r²SCAN+U with the gap of HSE06, with independent particles run on CuNdO3 [R-3c] finished: thin-film extinction coefficient (k) at λ = 365 nm = 2.28, thin-film refractive index (n) at λ = 365 nm = 1.94
r2SCAN run on Be4S5Zn [I-4] finished: B0 = 93 GPa